crystal, symmetry, functional, result
CsGdS2, R-3m, r²SCAN+rVV10, rms thermal displacement of Cs atoms parallel to c at 298 K 0.114 Å; rms displacement of Cs perpendicular to c at 298 K 0.133 Å; rms thermal displacement of Gd atoms parallel to c at 298 K 0.095 Å; rms displacement of Gd perpendicular to c at 298 K 0.080 Å; rms thermal displacement of S atoms parallel to c at 298 K 0.095 Å; rms displacement of S perpendicular to c at 298 K 0.091 Å
orthorhombic LiH2PO4, #33, r2SCAN, √⟨u_a²⟩ of P at 298 K 0.104 Å; root mean square displacement (RMSD) of P along the crystallographic b axis at 298 K 0.096 Å; rms thermal displacement of P atoms parallel to c at 298 K 0.095 Å; √⟨u_a²⟩ of O at 298 K 0.131 Å; root mean square displacement (RMSD) of O along the crystallographic b axis at 298 K 0.118 Å; rms thermal displacement of O atoms parallel to c at 298 K 0.121 Å
CsFeMo2O8, P-3, r²SCAN+U, rms thermal displacement of Cs atoms parallel to c at 298 K 0.144 Å; rms displacement of Cs perpendicular to c at 298 K 0.154 Å; rms thermal displacement of Fe atoms parallel to c at 298 K 0.144 Å; rms displacement of Fe perpendicular to c at 298 K 0.090 Å; rms thermal displacement of Mo atoms parallel to c at 298 K 0.129 Å; rms displacement of Mo perpendicular to c at 298 K 0.097 Å
orthorhombic ZnInAlO4, #63, r2SCAN, √⟨u_a²⟩ of Zn at 298 K 0.103 Å; root mean square displacement (RMSD) of Zn along the crystallographic b axis at 298 K 0.072 Å; rms thermal displacement of Zn atoms parallel to c at 298 K 0.075 Å; √⟨u_a²⟩ of In at 298 K 0.070 Å; root mean square displacement (RMSD) of In along the crystallographic b axis at 298 K 0.063 Å; rms thermal displacement of In atoms parallel to c at 298 K 0.058 Å
trigonal Mg3Si2O5(OH)4, #157, r²SCAN+rVV10, rms thermal displacement of Mg atoms parallel to c at 298 K 0.093 Å; rms displacement of Mg perpendicular to c at 298 K 0.074 Å; rms thermal displacement of H atoms parallel to c at 298 K 0.109 Å; rms displacement of H perpendicular to c at 298 K 0.187 Å; rms thermal displacement of Si atoms parallel to c at 298 K 0.072 Å; rms displacement of Si perpendicular to c at 298 K 0.065 Å
orthorhombic U2ZrS5, #62, r2SCAN, √⟨u_a²⟩ of S at 298 K 0.088 Å; root mean square displacement (RMSD) of S along the crystallographic b axis at 298 K 0.082 Å; rms thermal displacement of S atoms parallel to c at 298 K 0.082 Å
monoclinic Ca2Pt2Ga, #15, r2SCAN, √⟨u_a²⟩ of Ca at 298 K 0.097 Å; root mean square displacement (RMSD) of Ca along the crystallographic b axis at 298 K 0.094 Å; rms thermal displacement of Ca atoms parallel to c at 298 K 0.101 Å; √⟨u_a²⟩ of Pt at 298 K 0.082 Å; root mean square displacement (RMSD) of Pt along the crystallographic b axis at 298 K 0.087 Å; rms thermal displacement of Pt atoms parallel to c at 298 K 0.084 Å
monoclinic Ca4SeS3, #13, r2SCAN, √⟨u_a²⟩ of Ca at 298 K 0.091 Å; root mean square displacement (RMSD) of Ca along the crystallographic b axis at 298 K 0.091 Å; rms thermal displacement of Ca atoms parallel to c at 298 K 0.091 Å; √⟨u_a²⟩ of Se at 298 K 0.085 Å; root mean square displacement (RMSD) of Se along the crystallographic b axis at 298 K 0.085 Å; rms thermal displacement of Se atoms parallel to c at 298 K 0.086 Å
RbZn2(HPO4)(PO4), P-1, r2SCAN, √⟨u_a²⟩ of Rb at 298 K 0.148 Å; root mean square displacement (RMSD) of Rb along the crystallographic b axis at 298 K 0.160 Å; rms thermal displacement of Rb atoms parallel to c at 298 K 0.129 Å; √⟨u_a²⟩ of Zn at 298 K 0.117 Å; root mean square displacement (RMSD) of Zn along the crystallographic b axis at 298 K 0.104 Å; rms thermal displacement of Zn atoms parallel to c at 298 K 0.114 Å
InAsO4, Pnma, r2SCAN, √⟨u_a²⟩ of In at 298 K 0.084 Å; root mean square displacement (RMSD) of In along the crystallographic b axis at 298 K 0.068 Å; rms thermal displacement of In atoms parallel to c at 298 K 0.091 Å; √⟨u_a²⟩ of As at 298 K 0.066 Å; root mean square displacement (RMSD) of As along the crystallographic b axis at 298 K 0.074 Å; rms thermal displacement of As atoms parallel to c at 298 K 0.072 Å
tetragonal SrGaAlTe4, #125, r²SCAN+rVV10, rms thermal displacement of Sr atoms parallel to c at 298 K 0.149 Å; rms displacement of Sr perpendicular to c at 298 K 0.124 Å; rms thermal displacement of Ga atoms parallel to c at 298 K 0.098 Å; rms displacement of Ga perpendicular to c at 298 K 0.121 Å; rms thermal displacement of Al atoms parallel to c at 298 K 0.094 Å; rms displacement of Al perpendicular to c at 298 K 0.122 Å
triclinic Ca2(Se2O5)(SeO3), #2, r2SCAN, √⟨u_a²⟩ of Ca at 298 K 0.093 Å; root mean square displacement (RMSD) of Ca along the crystallographic b axis at 298 K 0.105 Å; rms thermal displacement of Ca atoms parallel to c at 298 K 0.092 Å; √⟨u_a²⟩ of Se at 298 K 0.101 Å; root mean square displacement (RMSD) of Se along the crystallographic b axis at 298 K 0.094 Å; rms thermal displacement of Se atoms parallel to c at 298 K 0.112 Å
monoclinic K2Te2O5, #14, r2SCAN, √⟨u_a²⟩ of O at 298 K 0.128 Å; root mean square displacement (RMSD) of O along the crystallographic b axis at 298 K 0.135 Å; rms thermal displacement of O atoms parallel to c at 298 K 0.124 Å
orthorhombic Fr2TlF3, #63, r2SCAN, √⟨u_a²⟩ of F at 298 K 0.181 Å; root mean square displacement (RMSD) of F along the crystallographic b axis at 298 K 0.194 Å; rms thermal displacement of F atoms parallel to c at 298 K 0.190 Å
K3Y(BO3)2, Pnnm, r2SCAN, √⟨u_a²⟩ of K at 298 K 0.204 Å; root mean square displacement (RMSD) of K along the crystallographic b axis at 298 K 0.128 Å; rms thermal displacement of K atoms parallel to c at 298 K 0.118 Å; √⟨u_a²⟩ of Y at 298 K 0.107 Å; root mean square displacement (RMSD) of Y along the crystallographic b axis at 298 K 0.075 Å; rms thermal displacement of Y atoms parallel to c at 298 K 0.073 Å
triclinic C6H12Li2O12S2, #2, r²SCAN+rVV10, √⟨u_a²⟩ of Li at 298 K 0.149 Å; root mean square displacement (RMSD) of Li along the crystallographic b axis at 298 K 0.144 Å; rms thermal displacement of Li atoms parallel to c at 298 K 0.141 Å; √⟨u_a²⟩ of H at 298 K 0.192 Å; root mean square displacement (RMSD) of H along the crystallographic b axis at 298 K 0.176 Å; rms thermal displacement of H atoms parallel to c at 298 K 0.174 Å
orthorhombic Cd3SeS2, #43, r²SCAN+rVV10, √⟨u_a²⟩ of S at 298 K 0.130 Å; root mean square displacement (RMSD) of S along the crystallographic b axis at 298 K 0.122 Å; rms thermal displacement of S atoms parallel to c at 298 K 0.123 Å
LiSr4Si4N8F, P4nc, r2SCAN, rms thermal displacement of N atoms parallel to c at 298 K 0.078 Å; rms displacement of N perpendicular to c at 298 K 0.075 Å; rms thermal displacement of F atoms parallel to c at 298 K 0.102 Å; rms displacement of F perpendicular to c at 298 K 0.093 Å
α-Hf2O(PO4)2, #12, r2SCAN, √⟨u_a²⟩ of O at 298 K 0.093 Å; root mean square displacement (RMSD) of O along the crystallographic b axis at 298 K 0.095 Å; rms thermal displacement of O atoms parallel to c at 298 K 0.088 Å
monoclinic CaVSi2O6, #15, r²SCAN+U, √⟨u_a²⟩ of Ca at 298 K 0.101 Å; root mean square displacement (RMSD) of Ca along the crystallographic b axis at 298 K 0.078 Å; rms thermal displacement of Ca atoms parallel to c at 298 K 0.085 Å; √⟨u_a²⟩ of V at 298 K 0.063 Å; root mean square displacement (RMSD) of V along the crystallographic b axis at 298 K 0.064 Å; rms thermal displacement of V atoms parallel to c at 298 K 0.067 Å
monoclinic Ni4GeSi3, #11, r2SCAN, √⟨u_a²⟩ of Ni at 298 K 0.065 Å; root mean square displacement (RMSD) of Ni along the crystallographic b axis at 298 K 0.076 Å; rms thermal displacement of Ni atoms parallel to c at 298 K 0.066 Å; √⟨u_a²⟩ of Ge at 298 K 0.068 Å; root mean square displacement (RMSD) of Ge along the crystallographic b axis at 298 K 0.069 Å; rms thermal displacement of Ge atoms parallel to c at 298 K 0.070 Å
Cd4TeS3, R3m, r²SCAN+rVV10, rms thermal displacement of Cd atoms parallel to c at 298 K 0.145 Å; rms displacement of Cd perpendicular to c at 298 K 0.151 Å; rms thermal displacement of Te atoms parallel to c at 298 K 0.136 Å; rms displacement of Te perpendicular to c at 298 K 0.155 Å; rms thermal displacement of S atoms parallel to c at 298 K 0.128 Å; rms displacement of S perpendicular to c at 298 K 0.126 Å
monoclinic Ca2Pd3O8, #12, r2SCAN, √⟨u_a²⟩ of O at 298 K 0.083 Å; root mean square displacement (RMSD) of O along the crystallographic b axis at 298 K 0.079 Å; rms thermal displacement of O atoms parallel to c at 298 K 0.082 Å
HfVP, Pnma, r2SCAN, √⟨u_a²⟩ of Hf at 298 K 0.055 Å; root mean square displacement (RMSD) of Hf along the crystallographic b axis at 298 K 0.053 Å; rms thermal displacement of Hf atoms parallel to c at 298 K 0.054 Å; √⟨u_a²⟩ of V at 298 K 0.055 Å; root mean square displacement (RMSD) of V along the crystallographic b axis at 298 K 0.062 Å; rms thermal displacement of V atoms parallel to c at 298 K 0.052 Å